| crystal | space group | functional | result |
|---|---|---|---|
| H1 Sc1 Se1 | P-6m2, no. 187 | diffusion Monte Carlo on cohesion (with LDA's fixed nodes, against r²SCAN) | correction by diffusion Monte Carlo to the cohesive energy -0.08 eV per atom |
| orthorhombic BeSiN₂ | Pna2₁, no. 33 | diffusion Monte Carlo on cohesion (with LDA's fixed nodes, against r²SCAN) | correction by diffusion Monte Carlo to the cohesive energy -0.03 eV per atom |
| 3R-ZrCl₂ | - | diffusion Monte Carlo on cohesion (with LDA's fixed nodes, against r²SCAN+rVV10) | correction by diffusion Monte Carlo to the cohesive energy -0.08 eV per atom |
| ICl3 | P-1 | diffusion Monte Carlo on cohesion (with LDA's fixed nodes, against r²SCAN+rVV10) | correction by diffusion Monte Carlo to the cohesive energy -0.26 eV per atom |
| Na3Li2AlSi2O8 | Cmce | diffusion Monte Carlo on cohesion (with LDA's fixed nodes, against r²SCAN) | correction by diffusion Monte Carlo to the cohesive energy -0.10 eV per atom |
| Cl1 F5 | I4, no. 79 | diffusion Monte Carlo on cohesion (with LDA's fixed nodes, against r²SCAN+rVV10) | correction by diffusion Monte Carlo to the cohesive energy -0.37 eV per atom |
| monoclinic SiAs | C2/m | diffusion Monte Carlo on cohesion (with LDA's fixed nodes, against r²SCAN+rVV10) | correction by diffusion Monte Carlo to the cohesive energy -0.18 eV per atom |
| Y(NH2)Te | Pnma | diffusion Monte Carlo on cohesion (with LDA's fixed nodes, against r²SCAN+rVV10) | correction by diffusion Monte Carlo to the cohesive energy 0.03 eV per atom |
| La4 O8 S2 | C2, no. 5 | diffusion Monte Carlo on cohesion (with LDA's fixed nodes, against r²SCAN) | correction by diffusion Monte Carlo to the cohesive energy -0.05 eV per atom |
| Be9BO9N | P3m1 | diffusion Monte Carlo on cohesion (with LDA's fixed nodes, against r²SCAN) | correction by diffusion Monte Carlo to the cohesive energy -0.20 eV per atom |
| lithium beryllium nitride LiBeN | P2₁/c, no. 14 | diffusion Monte Carlo on cohesion (with LDA's fixed nodes, against r²SCAN+rVV10) | correction by diffusion Monte Carlo to the cohesive energy -0.20 eV per atom |
| BeTe | F-43m | diffusion Monte Carlo on cohesion (with LDA's fixed nodes, against r²SCAN+rVV10) | correction by diffusion Monte Carlo to the cohesive energy -0.26 eV per atom |
| vacancy-ordered double perovskite Cs₂ZrI₆ | - | diffusion Monte Carlo on cohesion (with LDA's fixed nodes, against r²SCAN+rVV10) | correction by diffusion Monte Carlo to the cohesive energy -0.02 eV per atom |
| Br2 F1 La1 | P6₃/mmc, no. 194 | diffusion Monte Carlo on cohesion (with LDA's fixed nodes, against r²SCAN+rVV10) | correction by diffusion Monte Carlo to the cohesive energy -0.16 eV per atom |
| Si1 Te6 Y3 | P2/m, no. 10 | diffusion Monte Carlo on cohesion (with LDA's fixed nodes, against r²SCAN+rVV10) | correction by diffusion Monte Carlo to the cohesive energy -0.01 eV per atom |
| Br1 Cl1 F10 | Cm, no. 8 | diffusion Monte Carlo on cohesion (with LDA's fixed nodes, against r²SCAN+rVV10) | correction by diffusion Monte Carlo to the cohesive energy -0.27 eV per atom |
| I4 Na4 S1 Sr1 | P4₂/m, no. 84 | diffusion Monte Carlo on cohesion (with LDA's fixed nodes, against r²SCAN) | correction by diffusion Monte Carlo to the cohesive energy -0.10 eV per atom |
| beryllium selenide BeSe | P6₃/mmc, no. 194 | diffusion Monte Carlo on cohesion (with LDA's fixed nodes, against r²SCAN) | correction by diffusion Monte Carlo to the cohesive energy -0.17 eV per atom |
| BaS3 | P-421m | diffusion Monte Carlo on cohesion (with LDA's fixed nodes, against r²SCAN) | correction by diffusion Monte Carlo to the cohesive energy 0.00 eV per atom |
| sodium magnesium iodide NaMgI₃ | C2/m, no. 12 | diffusion Monte Carlo on cohesion (with LDA's fixed nodes, against r²SCAN) | correction by diffusion Monte Carlo to the cohesive energy 0.04 eV per atom |
| calcium aluminum arsenide Ca₃AlAs₃ | Pnma, no. 62 | diffusion Monte Carlo on cohesion (with LDA's fixed nodes, against r²SCAN+rVV10) | correction by diffusion Monte Carlo to the cohesive energy -0.34 eV per atom |
| (ClO2F)(ClF) | P1 | diffusion Monte Carlo on cohesion (with LDA's fixed nodes, against r²SCAN+rVV10) | correction by diffusion Monte Carlo to the cohesive energy -0.33 eV per atom |
| B1 Li1 O2 | Pna2₁, no. 33 | diffusion Monte Carlo on cohesion (with LDA's fixed nodes, against r²SCAN) | correction by diffusion Monte Carlo to the cohesive energy 0.02 eV per atom |
| LaHTe | P-6m2 | diffusion Monte Carlo on cohesion (with LDA's fixed nodes, against r²SCAN+rVV10) | correction by diffusion Monte Carlo to the cohesive energy 0.04 eV per atom; lowering of the cohesive energy by diffusion Monte Carlo -0.04 eV per atom |